Q: What does PBEsol on HSE06 geometries give for the (Cu(Zn) + V(Zn)) complex in wurtzite ZnO (charge -1, spin 1, about Cs symmetry, nucleus: Zn with 4 O at 1.96 to 2.01 Å, 3.28 Å from the atom with the most spin, mean of 2 alike)?
A: The ⁶⁷Zn quadrupolar coupling constant CQ is 5.50 MHz and the net spin within the atom's Voronoi cell is 0.005 electrons.

Q: What does DD-PBE0 on HSE06 geometries give for a Pt(Ga) center in ZnGaInO₄ (space group P2/m, monoclinic) (Ga and Zn ordered in rows, charge 0, spin 1/2, about Cs symmetry, nucleus: Zn with 4 O at 1.98 to 2.01 Å, 3.11 Å from the atom with the most spin, mean of 2 alike)?
A: The ⁶⁷Zn quadrupolar coupling constant CQ is 6.25 MHz and the net spin within the atom's Voronoi cell is 0.012 electrons.